Calculated properties

1. bare Ru(0001), trimethoxy(propyl)silane adsorbed, 1.01 nm² cell: RPBE//r2SCAN+rVV10 (remark: not checked against measurements) adsorption energy for molecular (undissociated) adsorption, negative if favourable 0.61 eV
2. bare tungsten(110), thiophene adsorbed, supercell area of 1.13 nm²: rev-vdW-DF2//r2SCAN+rVV10 (remark: this method missed its lab check on desorption) adsorption energy for molecular (undissociated) adsorption, negative if favourable -2.73 eV
3. (0001) surface of β-Si₃N₄ with 6.0 OH and 6.0 NH groups per square nanometre, tetrakis(dimethylamido)hafnium adsorbed on a full inhibitor layer of bis(dimethylamino)dimethylsilane (bound by SiMe2(NMe2)2 + H* → SiC4H12N* + C2H7N; 2.0 per nm²), less one molecule per cell,, supercell area of 1.50 nm²: HSE06-D3(BJ)//r2SCAN+rVV10 (remark: not checked against measurements; the slab has a lower form) adsorption energy for molecular (undissociated) adsorption, negative if favourable -1.21 eV
4. bare cobalt(0001), MoO2Br2 adsorbed, supercell area of 0.84 nm²: RPBE//r2SCAN+rVV10 (remark: not checked against measurements; the adsorbed molecule has a nearly broken bond) adsorption energy for molecular (undissociated) adsorption, negative if favourable -0.68 eV
5. amorphous Al₂O₃ with 7.2×10¹⁴ OH/cm², WCl5 adsorbed on a full inhibitor layer of aniline (bound by aniline + OH* → C6H6N* + H2O; 4.5 per nm²), less one molecule per cell,, supercell area of 1.11 nm²: HSE06-D3(BJ)//r2SCAN+rVV10 (remark: not checked against measurements; one patch of a glass that a learned potential made; the slab has a lower form) adsorption energy for molecular (undissociated) adsorption, negative if favourable -0.80 eV
6. amorphous InGaZnO₄ with 6.9×10¹⁴ OH/cm², MoO2Cl2 adsorbed on a full inhibitor layer of aniline (bound by aniline + OH* → C6H6N* + H2O; 4.3 per nm²), less one molecule per cell,, supercell area of 1.16 nm²: rev-vdW-DF2//r2SCAN+rVV10 (remark: not checked against measurements; one patch of a glass that a learned potential made; the slab has a lower form) adsorption energy for molecular (undissociated) adsorption, negative if favourable -0.81 eV
7. amorphous HfO₂ with 6.7×10¹⁴ OH/cm², H2O adsorbed on a full inhibitor layer of (dimethylamino)trimethylsilane (bound by SiMe3(NMe2) + H* → SiC3H9* + C2H7N; 2.5 per nm²), supercell area of 1.19 nm²: optB88-vdW//r2SCAN+rVV10 (remark: r2SCAN+rVV10 missed its lab check on layers' densities and losses; one patch of a glass that a learned potential made) adsorption energy for molecular (undissociated) adsorption, negative if favourable -0.95 eV
8. amorphous SiO2 with 4.1 OH per nm², (1,3-cyclohexadiene)(p-cymene)ruthenium adsorbed on a full inhibitor layer of acetic acid (bound by AcOH + OH* → C2H3O2* + H2O; 3.4 per nm²), 1.45 nm² cell: HSE06-D3(BJ)//r2SCAN+rVV10 (remark: not checked against measurements; one patch of a glass that a learned potential made; the slab has a lower form) adsorption energy for molecular (undissociated) adsorption, negative if favourable -0.92 eV
9. amorphous Ta₂O₅ with 4.7×10¹⁴ OH/cm², HfCl4 adsorbed on a full inhibitor layer of butylphosphonic acid (bound by BuPO3H2 + OH* → PC4H10O3* + H2O; 4.7 per nm²), supercell area of 1.27 nm²: rev-vdW-DF2//r2SCAN+rVV10 (remark: not checked against measurements; one patch of a glass that a learned potential made; the slab has a lower form) adsorption energy for molecular (undissociated) adsorption, negative if favourable -0.43 eV
10. O-terminated TiN(111) with 1 ML O on the sites of the next N layer and H on 1/3 of the O atoms, tricarbonyl(trimethylenemethane)ruthenium adsorbed on a full inhibitor layer of trimethoxy(propyl)silane (bound by Si(nPr)(OMe)3 + H* → SiC5H13O2* + CH4O; 1.8 per nm²), supercell area of 1.62 nm²: rev-vdW-DF2//r2SCAN+rVV10 (remark: not checked against measurements) adsorption energy for molecular (undissociated) adsorption, negative if favourable -0.50 eV
11. bare molybdenum(110), 1,2,4-triazole adsorbed, supercell area of 1.12 nm²: r2SCAN+rVV10 adsorption energy for molecular (undissociated) adsorption, negative if favourable -2.39 eV
12. hydroxylated monoclinic ZrO2(-111), with 4.5 bridging OH per nm², methoxo(methyl)bis(methylcyclopentadienyl)hafnium adsorbed, 1.33 nm² cell: rev-vdW-DF2//r2SCAN+rVV10 (remark: not checked against measurements; includes a rearrangement of the surface) adsorption energy for molecular (undissociated) adsorption, negative if favourable -1.22 eV
13. bare copper(111), tris(dimethylamino)silane adsorbed, supercell area of 0.88 nm²: rev-vdW-DF2//r2SCAN+rVV10 (remark: this method missed its lab check on desorption) adsorption energy for molecular (undissociated) adsorption, negative if favourable -0.75 eV
14. bare Pt(111), MoO2Cl2 adsorbed, 1.07 nm² cell: optB88-vdW//r2SCAN+rVV10 (remark: not checked against measurements; its electronic state is in doubt; the adsorbed molecule has a nearly broken bond) adsorption energy for molecular (undissociated) adsorption, negative if favourable -1.20 eV
15. Si₀.₅Ge₀.₅(100)(2×1) at 1 ML H coverage (one H on each dimer atom), (dimethylamino)trimethylsilane adsorbed, supercell area of 1.22 nm²: r2SCAN+rVV10 (remark: not checked against measurements; one random arrangement of the alloy) adsorption energy for molecular (undissociated) adsorption, negative if favourable -0.46 eV
16. native copper oxide modeled as Cu₂O(100) with 5.6 bridging OH nm⁻², bis(cyclopentadienyl)cobalt adsorbed, supercell area of 1.43 nm²: r2SCAN+rVV10 (remark: not checked against measurements) adsorption energy for molecular (undissociated) adsorption, negative if favourable -0.79 eV